First-principles data

## Mg4La2PtAg (Amm2)
rMGGAC results
calculated band gap Eg: 0.00 eV

## NdRh2Ge2 (I4/mmm), (100) face, 6.2 Å slab
DFT-PBEsol results
calculated band gap Eg: 0.00 eV

## HfTi3Pd4In2Sb2 (C2)
DFT-HSE06 results
calculated band gap Eg: 0.67 eV

## Cr2AgS4 (C2/m), (001) surface, 15.8 Å film
DFT-HSE06 results
calculated band gap Eg: 0.00 eV

## ScAgS2 (P3m1)
SCAN+rVV10 results
calculated band gap Eg: 1.80 eV

## diphosphorus triselenide (C2/m)
PBEsol+D3(BJ) results
calculated band gap Eg: 0.24 eV

## Fr4SbAs5 (Cm)
DFT-HSE06 results
calculated band gap Eg: 0.94 eV

## CdHg2Te3 (Cmc2_1)
DFT-HSE06 results
calculated band gap Eg: 0.48 eV